Computed values

formula & space group & case & functional & remark & WF [eV] \\
\hline
rhombohedral ZrHf3N3 & No. 160 & (11-20) surface, d_slab = 6.4 Å & HSE06 hybrid DFT & - & 3.45 \\
hexagonal Ni2W & No. 191 & (10-10) surface, d_slab = 7.0 Å & PBEsol+SOC & - & 4.98 \\
orthorhombic NiSbAs & No. 31 & (010) surface, d_slab = 9.8 Å & HSE06 hybrid DFT & doubtful & 4.58 \\
L10 IrTa & - & (110) surface, d_slab = 6.0 Å & mBEEF & - & 4.85 \\
orthorhombic CoFe3Mn & No. 44 & (110) surface, d_slab = 7.9 Å & GGA-PBEsol & doubtful & 5.19 \\
Mo2ZrSe4Te2 & - & Vac_Te^{×} (next to 1 Mo and 2 Zr) in a sheet, 27-atom host supercell & SCAN+rVV10 & doubtful & 4.99 \\
orthorhombic Pd4BaB & No. 62 & (001) surface, d_slab = 6.0 Å & r2SCAN meta-GGA & - & 2.81 \\
PdCr2Te6 & - & 2D sheet & r2SCAN meta-GGA & - & 5.33 \\
rhombohedral Ga4CuNi2Y & No. 166 & (10-10) surface, d_slab = 4.7 Å & GGA-PBEsol & doubtful: the cells may differ in a second way, such as a distortion that only some of them made, so their differences needn't come from the stated change & 3.83 \\
Zr4ZnIn & C2/m & (100) surface, 14.6 Å film & HISS & - & 3.73 \\
orthorhombic Au2RhNb2 & No. 71 & (001) surface, d_slab = 14.3 Å & HSE06 hybrid DFT & - & 4.91 \\
tetragonal SnIn8 & No. 139 & (110) surface, d_slab = 20.4 Å & r2SCAN meta-GGA & - & 4.05 \\
monoclinic Cu4Pt3 & No. 12 & (100) surface, d_slab = 10.4 Å & HSE06 hybrid DFT & - & 4.68 \\
ScAsS & P4/nmm & (100) surface, 9.1 Å film & SCAN+rVV10 & - & 5.07 \\
tetragonal Cu2SrSi2 & No. 139 & (100) surface, d_slab = 4.1 Å & SOGGA & - & 3.37 \\
trigonal Pt2RuSc3 & No. 164 & (10-10) surface, d_slab = 11.8 Å & r²SCAN+SOC & - & 3.57 \\